Computed values

r²SCAN with a full core hole run on low-density a-InGaZnO4 model with ρ = 4.75 g·cm⁻³, O atom (neighbours Ga at 1.84 Å (which has 4 O), Ga at 1.96 Å (4 O), In at 2.08 Å (4 O)), defect-free, melt-quenched sample 6, broadened by 1 eV, energy scale aligned to the experimental peak of ZnO (remark: not checked against measurements; a learned potential made the glass) finished: absolute height of the 1st of 3 peaks in the oxygen K-edge absorption spectrum = 1.11 Mb, O K-edge XAS intensity at the top of peak 2 of 3 (as a cross section) = 0.97 Mb, oxygen K-edge X-ray absorption cross section at peak 3 of 3 = 0.58 Mb